## AgFSSr in P4/nmm, [001] axis strained uniaxially by -1.2%
PBEsol results
strain averaged over the two transverse directions: 0.380 %

## CoFe<sub>2</sub>Ni<sub>2</sub> in I4mm, [001] axis strained uniaxially by -1.2%
PBEsol results
strain averaged over the two transverse directions: 0.422 %

## AgCu<sub>3</sub>O<sub>2</sub> in Cmce, [100] axis strained uniaxially by -1%
PBEsol results
strain averaged over the two transverse directions: 0.412 %

## AsSb<sub>6</sub>SiZr<sub>10</sub> in P-31m, [0001] axis strained uniaxially by +1%
LDA results
strain averaged over the two transverse directions: -0.235 %

## 1T-SnSe2 in P-3m1, +2.25% uniaxial strain along [11-20]
PBE+D3(BJ) results
strain averaged over the two transverse directions: -0.784 %

## SnGe in I-4m2, +2% uniaxial strain along [110]
PBEsol results
strain averaged over the two transverse directions: -0.458 %

## C<sub>2</sub>Cs<sub>2</sub>Pt in P-3m1, [0001] axis strained uniaxially by +1.5%
PBEsol results
strain averaged over the two transverse directions: -0.276 %

## CdHgZnTe3 in P3m1, +0.8% uniaxial strain along [11-20]
PBE results
strain averaged over the two transverse directions: -0.264 %

## Cr<sub>2</sub>N<sub>5</sub>Ti<sub>2</sub>Zr in R3m, [0001] axis strained uniaxially by +3%
PBE results
strain averaged over the two transverse directions: -0.741 %

## wurtzite CdSe in P63mc, -1% uniaxial strain along [0001]
PBEsol results
strain averaged over the two transverse directions: 0.324 %

## ordered W<sub>0.25</sub>Mo<sub>0.75</sub>N in P-3m1, [1-100] axis strained uniaxially by +2%
LDA results
strain averaged over the two transverse directions: -0.510 %

## ScBi2FeO6 in R3, +0.75% uniaxial strain along [0001]
PBEsol results
remark: not the ground state
strain averaged over the two transverse directions: -0.126 %

## AlNbO<sub>6</sub>Pb<sub>2</sub> in P4/mmm, [110] axis strained uniaxially by +1%
PBE results
strain averaged over the two transverse directions: -0.272 %

## D8m Si<sub>3</sub>W<sub>5</sub>, [001] axis strained uniaxially by -1%
PBEsol results
strain averaged over the two transverse directions: 0.261 %

## CoIr2Si6 in P-3m1, +1% uniaxial strain along [1-100]
PBE results
strain averaged over the two transverse directions: -0.362 %

## Ni3Cu in I4/mmm, +1.5% uniaxial strain along [110]
PBE results
strain averaged over the two transverse directions: -0.463 %